Computed values

α-cristobalite SiO2(101) with 4.9 single silanols per nm², C atom (in C8H21HfN2S; bonded to 3 H and C; one of 4 alike) of the adsorbed product of the step O-Hf(NEt2)3* + H2S → O-Hf(NEt2)2(SH)* + HNEt2 (earlier: Hf(NEt2)4 binds at O-H and loses NEt2 as HNEt2), coverage 0.61 per nm² / r2SCAN+rVV10 (remark: the product may have lower forms) / bond length C-H 1.09 Å / bond length C-C 1.53 Å / height above the adsorbate-free surface's top heavy atom 5.0 Å